1. CdZnSSe (R3m), (112̄0) surface plane, 8.0 Å thick: DFT (PBEsol) specific surface energy 0.3 J m-2
2. tetragonal zirconium(IV) oxide: DFT (PBEsol) theoretical max. energy gap near EF 3.977 eV, theoretical energy gap between occupied and unoccupied states 3.977 eV; vs experimental value: band gap = 5.8 eV (tetragonal)
3. elemental ruthenium, (101̄0) slab, thickness ~12 Å, Ir replacing the outermost Ru atoms: DFT (PBE) nearest-neighbor distance averaged over all atoms 2.636 Å, thickness t measured between outermost atomic centres 9.960 Å, shortest interatomic distance between a substituted site and the remainder of the film 2.620 Å
4. TaNb₅CN₂ (Cm): PET-OMat-S (machine-learned potential) shear sound speed (polycrystalline) 3.310 km s⁻¹, Debye characteristic temperature from elastic data 458.6 K